Simulation summary

Crystal & Symmetry & Theory & Directionally averaged hole effective mass (harmonic mean) [mₑ] \\
\hline
C$_{4}$H$_{4}$GaI$_{3}$N$_{2}$ & P$\bar{1}$, triclinic & DFT-LDA & 2.262 \\